crystal, space group, theory, calculated energy band gap [eV]
ordered Zr₀.₅Ti₀.₅As, "P3̄m1, no. 164", r2SCAN+D3(BJ), 0.00
cubic CsTaO₃, -, HLE17, 2.03